First-principles data

Within SevenNet-l3i5 (machine-learned potential), Hf2NiGeSi in C2/m is found to have a formation energy from the elements of -0.83 eV atom⁻¹.
Ba4Mg4As3PO2 in Amm2 was studied in DFT-HSE06, where its formation energy from the elements equals -1.54 eV atom⁻¹.
SrHfP2 in R3m was studied in SCAN+rVV10 (remark: doubtful: it includes the strain energy of another functional's geometry), where its formation energy from the elements equals -1.28 eV atom⁻¹.
Sr4Al2Ge2BiAs in Pm was studied in LAK (remark: doubtful: it includes the strain energy of another functional's geometry), where its formation energy from the elements equals -0.57 eV atom⁻¹.
Within DFT-PBEsol, Ni8Co3Fe in P-31m is found to have a formation energy from the elements of -0.02 eV atom⁻¹.
Within DFT-PBEsol, ordered FeIn1.5Ga0.5Se4 in C2 is found to have a formation energy from the elements of -0.36 eV atom⁻¹.
Within LAK, ordered MgGa0.5Al0.5InO4 in Cm (remark: doubtful: it includes the strain energy of another functional's geometry) is found to have a formation energy from the elements of -2.50 eV atom⁻¹.
K2TeBr4 in I4/mmm was studied in TM, where its formation energy from the elements equals -1.31 eV atom⁻¹.
Within DFT-PBEsol, Ga2AlZn3Ir6 in Cmmm is found to have a formation energy from the elements of -0.41 eV atom⁻¹.
Al4CoFe3Mn4 in I4mm was studied in DFT-PBEsol, where its formation energy from the elements equals -0.27 eV atom⁻¹.
Within BEEF-vdW, InMg2NaSe4 in I-42m (remark: doubtful: it includes the strain energy of another functional's geometry) is found to have a formation energy from the elements of -1.04 eV atom⁻¹.
Within r2SCAN+rVV10, Ge2BiSb3Te8 in Cm (remark: doubtful: it includes the strain energy of another functional's geometry) is found to have a formation energy from the elements of -0.11 eV atom⁻¹.